Computed values

tetragonal TiPt6Sn (space group P4/mmm) by r²SCAN => density 17.68 g/cm³, energy above competing phases 5 meV/atom, cohesive energy 5.92 eV/atom, states at Fermi level 0.28 per eV per atom